Computed values

Formula	Method	Remark	Result	measured
WB2(0001) (P63/mmc) contact on V2O5(001) (P21/m)	r2SCAN+rVV10 with HSE06 band edges	this method failed a lab check: a barrier's change between two metals on one substrate	electron barrier 0.246 eV; hole barrier 2.59 eV	-
Rh(100) (Fm-3m) contact on C(100) (Fd-3m), lattice match 2	r2SCAN+rVV10 with HSE06 band edges	this method failed a lab check: a barrier's change between two metals on one substrate	electron barrier 4.33 eV; hole barrier 0.971 eV	-
monolayer ZrS2 contacted by Co(0001)	r2SCAN+rVV10 with HSE06 band edges	this method failed a lab check: a barrier's change between two contacts, against spectra	electron barrier 0.400 eV; hole barrier 1.59 eV	-
P-6m2 MoC(10-10) on C2/m Al2O3(100)	r2SCAN+rVV10 with HSE06 band edges	this method failed a lab check: a barrier's change between two metals on one substrate	electron barrier 3.80 eV; hole barrier 2.84 eV	-
monolayer SnSe2 on TiN(110)	r2SCAN+rVV10 with HSE06 band edges	the sheet didn't stay whole; this method failed a lab check: a barrier's change between two contacts, against spectra	electron barrier 0.00302 eV; hole barrier 1.43 eV	-
Fm-3m Rh(100) on Fm-3m SrO(100), fit 2	r2SCAN+rVV10 with HSE06 band edges	this method failed a lab check: a barrier's change between two metals on one substrate	electron barrier 2.44 eV; hole barrier 2.33 eV	-
TaAs(001) (I41md) contact on ZnAs2(100) (P21/c)	r2SCAN+rVV10 with HSE06 band edges	this method failed a lab check: a barrier's change between two metals on one substrate	electron barrier 0.832 eV; hole barrier 0.0477 eV	-
NbB(010) (Cmcm) contact on InP(110) (F-43m)	r2SCAN+rVV10 with HSE06 band edges	this method failed a lab check: a barrier's change between two metals on one substrate	electron barrier 0.522 eV; hole barrier 0.859 eV	-
Ir(100) (Fm-3m) contact on CaZnF4(001) (I41/a)	r2SCAN+rVV10 with HSE06 band edges	this method failed a lab check: a barrier's change between two metals on one substrate	electron barrier 3.21 eV; hole barrier 4.61 eV	-
Sc5Si3/Si(110) metal-semiconductor junction	r2SCAN with HSE06 band edges	-	electron barrier 0.206 eV; hole barrier 0.913 eV	-
Al(111) (Fm-3m) contact on SiO2(110) (I-42d)	r2SCAN+rVV10 with HSE06 band edges	this method failed a lab check: a barrier's change between two metals on one substrate	electron barrier 3.38 eV; hole barrier 4.45 eV	Al on SiO2 (amorphous): Schottky barrier for electrons = 3.2 eV (film, 300 K, photoelectric threshold, metal into oxide, internal photoemission)
P6/mmm YSi2(10-11) on 4H SiC(11-20)	r2SCAN+rVV10 with HSE06 band edges	this method failed a lab check: a barrier's change between two metals on one substrate	electron barrier 1.50 eV; hole barrier 1.65 eV	-
CuPd(110)/HfO2(−111) (baddeleyite type) stack	r2SCAN+rVV10 with HSE06 band edges	-	electron barrier 2.30 eV	-
Au(110) (Fm-3m) contact on Y3Al5O12(110) (Ia-3d)	r2SCAN+rVV10 with HSE06 band edges	this method failed a lab check: a barrier's change between two metals on one substrate	electron barrier 3.33 eV; hole barrier 2.91 eV	-
Fm-3m Pd(100) on P-3m1 La2O3(0001), fit 3	r2SCAN+rVV10 with HSE06 band edges	this method failed a lab check: a barrier's change between two metals on one substrate	electron barrier 3.12 eV; hole barrier 2.15 eV	-
Al(111) (Fm-3m) contact on ZnS(0001)A (P63mc) [4H polytype]	r2SCAN+rVV10 with HSE06 band edges	this method failed a lab check: a barrier's change between two metals on one substrate	electron barrier 1.51 eV; hole barrier 1.93 eV	Al on ZnS: Schottky barrier for electrons = 0.8 eV (300 K, vacuum cleaved, photoresponse)